{"compound": "amorphous SiO2 with 4.1 OH per nm²", "system": "reaction O-H* + O-SiH2(NHtBu)* → (O)2SiH2* + tBuNH2 (later ligand exchange; following O-H* + SiH2(NHtBu)2 → O-SiH2(NHtBu)* + tBuNH2; the grafted Si is bonded to one O of the surface), 1.45 nm² cell", "method": "rev-vdW-DF2//r2SCAN+rVV10", "remark": "r2SCAN+rVV10 missed its lab check on barriers; may be largely strain; one patch of a glass that a learned potential made; the path ends above the lowest product, and the step's own rise may be far lower", "maximum uphill energy along the full pathway through desorption, from any state to any later one [eV]": 0.69}
{"compound": "surface-fluorinated β-Ga2O3(010), 11.6 F nm⁻²", "system": "ligand transfer F* + PCl3 → Cl* + PFCl2, which hands Cl to a top Ga atom (originally bonded to 3 F and 2 O), 1.37 nm² surface cell", "method": "HSE06-D3(BJ)//r2SCAN+rVV10", "remark": "r2SCAN+rVV10 missed its lab check on barriers; the surface is metastable, as it has a lower form", "barrier height measured from the adsorbed state [eV]": 0.62, "TS energy relative to separated reactants [eV]": -0.20, "backward barrier from the adsorbed product state [eV]": 0.94}
{"compound": "F-covered Au(111) at a coverage of 6.9 F atoms/nm², starting from the clean surface", "system": "removal of one surface atom as Au(g), 0.87 nm² surface cell", "method": "RPBE//r2SCAN+rVV10", "remark": "not checked against measurements; a rebuilt layer, which a real surface needn't reach; an upper bound", "energy cost of removal at the easiest site found, with any ligands abstracted from the surface [eV]": 2.45}
{"compound": "the aqueous cleavage of the Si-N bond of Si(OH)3-N(CH3)SiH3 (a cluster model of SiCN) by HF2⁻", "system": "3 further explicit waters, etchant at 1 mol/L, associative path", "method": "r2SCAN-D4/SMD//B3LYP-D4", "remark": "this method missed its lab check; ωB97M-V's Si-N barriers are far below those from measured etch rates", "largest free energy barrier at 25 °C measured from the reactants or any preceding minimum [kJ mol⁻¹]": 44.4, "log10 k (Eyring, per bond, k in s⁻¹, 25 °C, 1 M etchant)": 5.0}
{"compound": "initially bare 4H-SiC(11-20), after adsorbing 7.5 Cl per nm²", "system": "reaction 1/2 Cl2(g) → Cl(surface), 1.07 nm² cell", "method": "rev-vdW-DF2//r2SCAN+rVV10", "remark": "r2SCAN+rVV10 missed its lab check on metals", "cumulative average reaction energy up to this coverage, starting from zero [eV]": -2.08, "mean ΔE_rxn from 3.7 nm⁻² up to this coverage [eV]": -2.00}
{"compound": "aqueous species Hg(HSO4)(H2O)5⁺", "system": "octahedral, singlet, ligand bound by 1 sulfuryl O, protonated at sulfuryl O; ligand, in any protonation state: sulfate", "method": "ωB97M-V/SMD//B3LYP-D4 with 12 explicit outer waters", "net IAO charge on the outer-sphere waters [e]": 0.40}
{"compound": "substitutionally Hf-doped Zn2SnO4 (P4122) (6.25% of Zn sites, 1.5×10²¹ cm⁻³)", "system": "neutral dopant in a periodic supercell, site coordinated by 6 O, undoped r2SCAN lattice parameters, site symmetry 2, without SOC", "method": "TASK on r2SCAN geometries", "remark": "not checked against measurements; another form is close in energy, and other methods may prefer it", "energy of the lowest VBM-derived level in the doped crystal relative to the undoped VBM [eV]": -0.453, "weight of the lowest split VBM level in the spectral function [%]": 11, "valence band edge shift due to doping (second split component from the bottom) [eV]": -0.118, "spectral weight in the next-to-lowest level arising from valence band edge splitting [%]": 45, "third-lowest valence band edge sublevel shift on doping [eV]": 0.038, "spectral weight of the third-lowest level of the split top of the valence band [%]": 28}
{"compound": "Pt", "space_group": "Fm-3m", "system": "free-standing 1.13 nm thick (111) film, 5 atomic layers, with 7.5 O atoms/nm² adsorbed in an ordered layer on the top face", "method": "r2SCAN on rescaled PBEsol geometries", "remark": "not checked against measurements", "adsorption energy per O atom relative to ½ O2 (negative = bound, no ZPE) [eV]": -1.06}
{"compound": "GaMe3 adsorbed on bare Si(111), with adatoms and rest atoms (2×2)", "system": "coverage 0.65 × 10¹⁴ cm⁻², molecular state", "method": "r2SCAN+rVV10", "remark": "at best metastable, as a reacted form is lower in r2SCAN+rVV10", "distortion energy of the surface on adsorption [eV]": 0.05, "distortion energy of the adsorbate, E_dist,ads [eV]": 0.49, "interaction energy of the deformed adsorbate and surface [eV]": -1.57, "Ec^nl contribution to E_ads [eV]": -0.31}
{"compound": "a-SiO2 on a-InGaZnO4 (model 2)", "system": "O vacancy with added H (charge +3; 4.6 Å into the amorphous SiO2 from the interface; nearest its centre are O at 1.0 Å, H at 1.7 Å and Si at 2.0 Å) in a stack", "method": "PBEsol on HSE06 geometries", "remark": "atoms' shifts narrowly missed their lab check; one small model of the interface; includes a wider rearrangement of the stack; atoms move off their sites; the passivant doesn't stay bonded at the defect", "defect-induced O 1s BE shift in the initial-state approximation (one atom, 3.6 Å from the defect center) [eV]": 1.64, "defect-induced O 1s BE shift in the initial-state approximation (one atom, 4.3 Å from the defect center) [eV]": 0.74, "initial-state Si 2p core-level shift (CLS) in binding energy due to the defect for a single atom at 4.4 Å from its centre (lower in value of 2 inequivalent sites there) [eV]": 0.55, "initial-state contribution to the defect-induced Si 2p binding-energy shift ΔEB of an individual atom 4.4 Å from the defect center (algebraically higher of 2 distinct shifts at that distance) [eV]": 1.00, "defect-induced O 1s BE shift in the initial-state approximation (one atom, 4.4 Å from the defect center) [eV]": 0.29, "defect-induced Si 2p BE shift in the initial-state approximation (one atom, 4.7 Å from the defect center) [eV]": 1.54}
{"compound": "pristine Cu(111)", "system": "C atom (bonded to 2 H, C and Zn; one of 2 alike) of intact adsorbed ZnEt2, surface coverage 0.67 nm⁻²", "method": "PBEsol ΔSCF on r2SCAN+rVV10 geometries", "remark": "not checked against measurements; at best metastable, as a reacted form is lower", "core-level C 1s binding-energy shift (relative to C bonded to 2 H, C and Zn in gaseous ZnEt2, after adding the adsorbate-free surface's work function) [eV]": -1.61}
{"compound": "amorphous In-Ga-Zn oxide (In:Ga:Zn = 1:3:6)", "system": "Zn atom (with a share of the trapped electrons; neighbours O at 1.93, 2.02 and 2.12 Å; nearest metal Zn at 2.51 Å; 2.54 Å from the defect) at interstitial H (charge -1; as a hydroxyl; nearest metals Zn at 2.5 Å, Ga at 2.5 Å, Zn at 2.5 Å, Ga at 2.7 Å and Zn at 3.0 Å)", "method": "r²SCAN", "remark": "such values missed their lab check; a learned potential made the glass; metals trap two of the electrons, and in HSE06 such forms are almost never as stable as charge +1; includes a lasting rearrangement of the glass", "⁶⁷Zn quadrupolar coupling constant C_Q [MHz]": -19.5, "EFG tensor asymmetry": 0.26}
{"compound": "the reaction CH3NH2* → CH3NH* + H* on Al-terminated Ni2Al3(10-11)", "method": "optB88-vdW//rev-vdW-DF2", "remark": "the same calculation in rev-vdW-DF2 missed its lab check", "energy barrier for the surface reaction from the adsorbed initial state [eV]": 0.77, "transition-state energy relative to the gas-phase reactant [eV]": -0.55}
{"compound": "TaBr adsorbed on Al-terminated Al3Ta(110) precovered with 2.9 I per nm²", "system": "1.4 nm² cell", "method": "RPBE//rev-vdW-DF2", "remark": "the same calculation in rev-vdW-DF2 missed its lab check on clean surfaces; an adsorbed state may be short-lived", "energy of formation from Ta(s), HBr(g) and H2(g) [eV]": -0.45, "ΔΔE_ads vs. clean surface (positive = weaker binding) [eV]": -0.20}
{"compound": "non-crystalline In-Ga oxide of metal composition In:Ga = 3:1", "system": "In atom (neighbours O at 2.05, 2.11, 2.11, 2.12 and 2.47 Å; nearest metal Ga at 3.35 Å; 2.91 Å from the defect) at interstitial H (charge +1; as a hydroxyl; nearest metals Ga at 2.4 Å, In at 2.6 Å, In at 2.7 Å, In at 2.9 Å and In at 3.1 Å)", "method": "r²SCAN", "remark": "not checked against measurements; a learned potential made the glass; without the cell's charged background, about 0.2 eV higher per unit of positive charge; with the core hole its sign may differ", "initial-state ΔBE(In 1s) vs. the In mean in the defect-free film [eV]": 0.11, "initial-state indium 1s core-electron binding energy minus that of the same atom without the defect [eV]": 0.22}
{"compound": "a-InGaZnO (In:Ga:Zn = 1:3:2)", "system": "O atom (bonded to 3 Ga; 2.57 Å from the defect) at interstitial H (charge +1; as a hydroxyl; nearest metals Zn at 2.3 Å, In at 2.6 Å, Ga at 2.8 Å, Zn at 2.9 Å and Ga at 2.9 Å)", "method": "r²SCAN", "remark": "such values missed their lab check; a learned potential made the glass; includes a lasting rearrangement of the glass", "¹⁷O quadrupole coupling constant (C_Q) [MHz]": 5.51, "EFG tensor asymmetry": 0.28}
{"compound": "amorphous InGaZnO4 (cooled at 270 K/ps)", "system": "Zn atom (bonded to 4 O; 3.36 Å from the defect) at an O vacancy (charge +2; the missing O was bonded to 1 In, 1 Ga and 1 Zn; nearest metals Zn at 1.9 Å, In at 2.2 Å, Zn at 2.5 Å, Ga at 3.1 Å and Zn at 3.4 Å)", "method": "HSE06 on r2SCAN geometries", "remark": "such values missed their lab check; a learned potential made the glass; includes a lasting rearrangement of the glass", "⁶⁷Zn quadrupolar coupling constant C_Q [MHz]": 28.1}
{"compound": "zero-bias MIM junction of FE Hf0.5Zr0.5O2(001) (Pca2_1) with Pd(110) on both sides", "system": "8 cation planes thick, ordered alloy, fcc Pd strained to fit the film, abrupt single-domain model, polarization counted from cubic fluorite, polarized from bottom to top, with one O moved from the film's outermost layer into the electrode at the top interface, one per 79 Å², neutral cell", "method": "RPBE on r2SCAN+rVV10 geometries", "remark": "the same calculation in r2SCAN+rVV10 missed its lab check; an electrode reconstructed; the defect may be spread over several sites", "net energy of relocating that O atom into the electrode [eV]": 3.24}
{"compound": "single Au adatom at an A step (with a square microfacet) of Hf(0001)", "method": "RPBE", "remark": "the same calculation in r2SCAN+rVV10 missed its lab check on metal adatoms; the slab's magnetism may be an artefact", "adsorption energy at the base of the step, with respect to an isolated atom (negative means binding) [eV]": -4.172}
{"compound": "wurtzite gallium mononitride", "space_group": "P63mc", "system": "Sc_Ga–As_N center, charge +2, spin 1, about Cs symmetry, nucleus: N with 4 Ga at 1.91 to 1.97 Å, 3.23 Å from the atom with the most spin, mean of 4 alike", "method": "PBEsol on HSE06 geometries", "isotropic hyperfine parameter A_iso of ¹⁴N [MHz]": 2.52, "¹⁴N anisotropic hyperfine constant b (A∥ = a + 2b) [MHz]": 2.21, "¹⁴N quadrupole coupling constant e²qQ/h [MHz]": -0.38, "Voronoi spin population of the atom [electrons]": 0.091}
{"compound": "splitting of chemisorbed AlClF2 into adsorbed AlClF and a fluorine adatom on Al-terminated NiAl(100)", "method": "harmonic transition-state theory on optB88-vdW//rev-vdW-DF2", "remark": "the same calculation in rev-vdW-DF2 missed its lab check on barriers", "log10 kf(200 °C) in s⁻¹": 8.8, "log10 kf(300 °C) in s⁻¹": 9.6, "log10 kf(400 °C) in s⁻¹": 10.1, "log10 of the site-normalized backward rate constant in s⁻¹ at unit coverages, 300 °C": 9.5, "log10 of the reaction probability per incident gas molecule at 300 °C": 0.0}
{"compound": "non-crystalline Ga-Zn oxide of metal composition Ga:Zn = 5:1", "system": "Ga atom (bonded to 4 O; 3.96 Å from the defect) at interstitial H (charge -1; as H on metal; nearest metals Ga at 1.5 Å, Zn at 2.0 Å, Ga at 3.0 Å, Ga at 3.3 Å and Ga at 3.3 Å)", "method": "r²SCAN", "remark": "such values missed their lab check; a learned potential made the glass; usually not the lowest form at this charge; includes a lasting rearrangement of the glass", "C_Q(⁷¹Ga) [MHz]": 16.2, "EFG tensor asymmetry": 0.07}
{"compound": "hydroxyl-terminated bixbyite In2O3(111) with 3.4 bridging OH groups per square nanometer", "system": "N atom (in C8H25HfN4; bonded to H, 2 C and Hf; donating an H bond to O) of reacted Hf(NMe2)4 (turned into C8H25HfN4 (with H from the slab, on In and O)), surface coverage 0.56 nm⁻²", "method": "r2SCAN on r2SCAN+rVV10 geometries", "remark": "other products may be lower", "ground-state Bader charge of N [e]": -1.25, "atoms-in-molecules (AIM) charge on N with the core vacancy present and its charge counted [e]": -1.23, "number of electrons gained by the adsorbate on core-hole formation from Bader analysis, which overestimates the charge transfer": 0.16}
{"compound": "Ge(100)-(2×1):H,SH (one of each per dimer, SH at the same end of every dimer in a row)", "system": "band of the bend of SH bonded to Ge and Hf (the lower in wavenumber of 2 such; one mode per cell) at the reacting site after the step S-H* + HfCl4 → S-HfCl3* + HCl, cell area 1.3 nm²", "method": "PBEsol", "remark": "not checked against measurements; the product may have lower forms; rough, from few k-points", "IIR per cell (in-plane, x + y) [km/mol]": 72}
{"compound": "reaction Al(N(CH3)2)Cl* → Al(N(CH3)2)* + Cl* on Al/Cu-terminated η2-CuAl(001) (axes b < c < a)", "method": "rev-vdW-DF2", "remark": "this method puts whole depositions too far uphill", "ΔrE for separately adsorbed species [eV]": 0.22}
{"compound": "layered hexagonal (held flat) GaN with Sr on 4.17% of the cation sites and Si on 4.17% of the cation sites", "system": "stress-free, one quasi-random Ga44Sr2Si2N48 cell", "method": "HSE06 on r2SCAN+rVV10 geometries", "remark": "this method missed its lab check", "computed band gap (counting any defect levels) [eV]": 2.57}
{"compound": "gas-phase oxidative addition WCp2 + PH3 → WH(PH2)Cp2", "method": "PBE0-D3(BJ)//ωB97X-D3(BJ)", "remark": "the same calculation in ωB97M-V missed its lab check on transition metals' reaction enthalpies; strong spin-orbit coupling is left out", "ΔHr(T = 298 K) [kJ mol⁻¹]": -172.4}
{"compound": "non-crystalline Ga-Zn oxide of metal composition Ga:Zn = 2:1", "system": "Ga atom (bonded to 5 O; to 4 O without the defect; 2.55 Å from the defect) at interstitial H (charge +1; as a hydroxyl; nearest metals Zn at 2.4 Å, Zn at 2.5 Å, Ga at 2.6 Å, Zn at 2.7 Å and Ga at 3.0 Å)", "method": "r²SCAN", "remark": "not checked against measurements; a learned potential made the glass; includes a lasting rearrangement of the glass; without the cell's charged background, about 0.2 eV higher per unit of positive charge; with the core hole its sign may differ", "initial-state ΔBE(Ga 1s) vs. the Ga mean in the defect-free film [eV]": 0.09, "initial-state gallium 1s core-electron binding energy minus that of the same atom without the defect [eV]": 0.18}
{"compound": "Ir(111), with a quarter layer of O in fcc hollows (2×2)", "system": "band of the bend of CH bonded to two C and Pt (mixed with the bend of CH bonded to two C, Ir and Pt; the 2nd highest in wavenumber of 6 such; one mode per cell) at the reacting site after the step Pt(MeCp)Me3 → C9H15Pt* + H* (Pt(MeCp)Me3 dissociates at a C-H bond of the ring's methyl), 1.0 nm² cell", "method": "PBEsol", "remark": "not checked against measurements; the product may have lower forms", "per-cell infrared absorption intensity for light polarized normal to the surface [km/mol]": 0.3}
{"compound": "MoCl4(ads) on CH3-precovered Mo(321) with a CH3 areal density of 7.2 × 10^14 cm⁻²", "system": "surface cell area 1.11 nm²", "method": "RPBE//rev-vdW-DF2", "remark": "the same calculation in rev-vdW-DF2 missed its lab check on clean surfaces; the layer rearranges into a higher form than its reference, and a lower one may exist; an adsorbed state may be short-lived; the search may have missed a lower arrangement of the layer", "energy of adsorption (negative = exothermic) [eV]": -0.17}
{"compound": "hydroxylated m-ZrO2(-111) at a bridging OH coverage of 4.5 nm⁻²", "system": "C atom (bonded to 3 H and N; C-N 1.45 Å) of intact adsorbed Zr(NMe2)4, surface coverage 0.75 nm⁻²", "method": "HSE06 ΔSCF on r2SCAN+rVV10 geometries", "remark": "its lab check passed, but had no case like this; a bond of the surface opens", "BE(C 1s) relative to E_vac of the surface prior to adsorption (single-line experimental calibration) [eV]": 290.56}
{"compound": "a-InGaZnO (In:Ga:Zn = 3:1:2)", "system": "O atom (of a hydroxyl; neighbours Zn at 2.00 Å (which has 4 O), In at 2.21 Å (5 O), In at 2.27 Å (6 O); H at 0.971 Å; 0.97 Å from the defect) at interstitial H (charge +1; as a hydroxyl; nearest metals Zn at 2.2 Å, Ga at 2.5 Å, In at 2.6 Å, In at 2.9 Å and In at 2.9 Å), spectrum broadened by 1 eV, photon energies calibrated using the experimental ZnO peak", "method": "LAK with a full core hole on r2SCAN geometries", "remark": "not checked against measurements; a learned potential made the glass", "O K-edge absorption cross section at the 1st of 2 peaks [Mb]": 1.24, "O K-edge XANES peak height (absolute cross section, 2nd of 2 peaks) [Mb]": 0.63}